When Ta<sub>5</sub>NbC<sub>4</sub> in No. 12 is calculated with DFT-r2SCAN (remark: metallic, and in good metals electrons carry most of the heat), the Pugh's ratio B/G is 1.81, the longitudinal acoustic velocity is 5.93 km s⁻¹, the transverse acoustic velocity is 3.35 km s⁻¹, the v<sub>m</sub> is 3.72 km s⁻¹, the Debye characteristic temperature is 473 K and the κ<sub>min</sub> is 1.3 W/m-K.
When Ti<sub>4</sub>FeCo<sub>5</sub> in No. 123 is calculated with DFT-r2SCAN, the titanium 3d density of states at the Fermi energy per eV per titanium atom is 0.72, the iron 3d density of states at the Fermi energy per eV per iron atom is 0.19 and the cobalt 3d density of states at the Fermi energy per eV per cobalt atom is 0.16.
When AgGeNbO<sub>5</sub> in No. 15 is calculated with DFT-r2SCAN, the pressure derivative of the band gap is -81.4 meV/GPa, the computed V(dE_g/dV) is 6.82 eV, the computed direct-gap volume deformation potential a<sub>V</sub> is 6.44 eV and the bulk modulus (K) is 83.8 GPa.
When CsKGeSe<sub>3</sub> in No. 12 is calculated with r2SCAN+rVV10, the E(VB) − E(VB−1) is 0.01 eV.
When C<sub>16</sub>H<sub>20</sub>Cu<sub>2</sub>MgN<sub>2</sub>O<sub>22</sub> in No. 2 is calculated with r2SCAN+rVV10, the C 2p orbital occupancy per atom is 2.4, the occupied C 2p band centre relative to the VBM is -5.34 eV, the O 2p orbital occupancy per atom is 4.8 and the occupied O 2p band centre relative to the VBM is -3.80 eV.
We ran r2SCAN+U on Fe<sub>4</sub>O(PO<sub>4</sub>)<sub>2</sub> in No. 14 and found that its ΔE<sub>hull</sub> is 5 meV atom⁻¹ and its density is 4.22 g/cm^3.
We ran DFT-r2SCAN on YInTeO<sub>6</sub> in No. 149 and found that its pressure derivative of the band gap is 42.5 meV/GPa, its computed V(dE_g/dV) is -6.07 eV, its computed direct-gap volume deformation potential a<sub>V</sub> is -6.74 eV and its bulk modulus (K) is 143 GPa.
We ran r2SCAN+rVV10 on Na<sub>2</sub>USb<sub>2</sub>S<sub>6</sub> in No. 12 and found that its abs(m<sub>spin</sub>) on U (SOC) is 1.76 μ_B.
When LiSrAuS<sub>2</sub> in No. 13 is calculated with DFT-r2SCAN, the electron band mass is 0.48 m0.
We ran DFT-r2SCAN on Ca2Cu6Ge5 in I4/mmm and found that its shear modulus μ is 37.3 GPa, its Young's modulus E is 98.7 GPa, its Poisson's ratio (μ) is 0.32, its density is 6.33 g/cm^3, its bulk modulus (K) is 93.1 GPa and its A<sub>U</sub> is 0.44.
We ran DFT-r2SCAN on MoFe<sub>5</sub> in No. 216 and found that its CIELAB lightness L* is 81, its colour parameter a* is 1, its CIELAB b* is 4 and its chroma C* is 4.
When CuAuF<sub>4</sub> in No. 140 is calculated with DFT-r2SCAN, the interband contribution to ε<sub>2</sub> at 0.5 eV is 27, the interband contribution to ε<sub>2</sub> at 0.75 eV is 6.3, the interband contribution to ε<sub>2</sub> at 1 eV is 3.2, the interband contribution to ε<sub>2</sub> at 1.25 eV is 3.0, the interband contribution to ε<sub>2</sub> at 1.5 eV is 2.3 and the interband contribution to ε<sub>2</sub> at 2 eV is 2.4.